Compound	Space group	Functional	Result
Ca$_{2}$Rh$_{3}$PdSb$_{4}$	P$\bar{4}$m2	DFT (r2SCAN)	electrons per atom (filled shells, Sb 5p) 3.6; band centre from the Fermi level (filled shells, Sb 5p) -3.74 eV
NbOF$_{3}$	P$\bar{4}$2$_{1}$m	r²SCAN+rVV10 shifted to the HSE06 gap	refractive index at 589 nm (across c) 1.70; refractive index at 589 nm (along c) 2.09
Na$_{3}$Sc$_{3}$CrO$_{8}$	R$\bar{3}$m	r²SCAN+U	energy above hull 66 meV/atom; density 3.55 g/cm³
Ti$_{4}$VZn	C2/m	DFT (r2SCAN)	shear modulus 50.2 GPa; Young's modulus 132 GPa; Poisson ratio 0.31; density 5.22 g/cm³; hydrostatic bulk modulus 116 GPa; universal anisotropy index 2.0
ScPdCuSn	F$\bar{4}$3m	DFT (r2SCAN)	volume 16.9 Å³ per atom
Ta$_{6}$VOs	I4/mmm	DFT (r2SCAN)	states at the Fermi level 0.76 per eV per atom
SrPuGe	P4/nmm	DFT (r2SCAN)	quadrupole coupling size (Ge) 1.50 MHz; highest NQR line (Ge) 0.249 MHz
Ti5AuZn4	Pmmm	DFT (r2SCAN)	nearest neighbours (Ti–Ti) 2.75 Å; nearest neighbours (Ti–Zn) 2.77 Å; nearest neighbours (Zn–Zn) 2.77 Å; nearest neighbours (Ti–Au) 2.83 Å
Rb$_{2}$CdBr$_{4}$	P2$_{1}$/m	r²SCAN+rVV10	volume 36.5 Å³ per atom
Sc10In3Bi3	P-62m	DFT (r2SCAN)	quadrupole coupling size (Bi) 251 MHz; highest NQR line (Bi) 41.8 MHz
LaMg$_{5}$P$_{4}$	P$\bar{3}$m1	DFT (r2SCAN)	nearest neighbours (Mg–P) 2.54 Å; nearest neighbours (La–P) 3.07 Å
W3MoSe2S6	P3m1	r²SCAN+rVV10	hole mass (in the ab plane) 0.63 m_e; hole mass (along c) 2.7 m_e
Tl$_{2}$AuBr$_{5}$	C2/m	r²SCAN+rVV10	electron mass (along b) 0.18 m_e; electron mass (along c) 0.36 m_e; electron mass (normal to the bc plane) 10 m_e
Ti$_{8}$Si	I4/mmm	DFT (r2SCAN)	states at the Fermi level 1.28 per eV per atom
YBiTeO6	P-31c	DFT (r2SCAN)	shear modulus 59.8 GPa; Young's modulus 155 GPa; Poisson ratio 0.30; density 6.74 g/cm³; hydrostatic bulk modulus 119 GPa; universal anisotropy index 0.67
Cs$_{6}$SF$_{4}$	Cmcm	r²SCAN+rVV10	distance to the next valence band 0.00 eV
SrSbAs	P2$_{1}$/m	r²SCAN+rVV10	band centre from the Fermi level (filled shells, As 4p) -2.23 eV
CaAg$_{2}$GaS$_{4}$	I$\bar{4}$2m	DFT (r2SCAN)	volume 20.9 Å³ per atom
Fr$_{2}$K$_{3}$H$_{5}$	C2/m	r²SCAN+rVV10	electron mass (at 2° from [10−1]) 0.46 m_e; electron mass (along b) 0.50 m_e; electron mass (at 21° from [101]) 0.53 m_e
CsBiIn$_{2}$Cl$_{6}$	R3	r²SCAN+rVV10	energy above hull 160 meV/atom; cohesive energy 2.98 eV/atom; density 3.88 g/cm³; formation energy with spin-orbit coupling -1.288 eV/atom
CaAuF6	P-1	DFT (r2SCAN)	net magnetic moment 0.00 μB per atom
TiVSb	I4/mmm	DFT (r2SCAN)	plasma frequency 2.74 eV; rms Fermi velocity 2.93 ×10⁵ m/s; resistivity times mean free path 20.0 ×10⁻¹⁶ Ω m²; lowest plasma frequency 2.23 eV; highest plasma frequency 2.96 eV; resistivity times mean free path along best axis 17.3 ×10⁻¹⁶ Ω m²
PtTi$_{3}$Se$_{6}$	R$\bar{3}$	DFT (r2SCAN)	permittivity at 633 nm (ε1) 2.0; permittivity at 633 nm (ε2) 13
ScMg$_{3}$Co$_{8}$	P3m1	DFT (r2SCAN)	mean Bader basin volume (Sc) 10.7 Å³; mean Bader basin volume (Mg) 5.6 Å³; mean Bader basin volume (Co) 16.6 Å³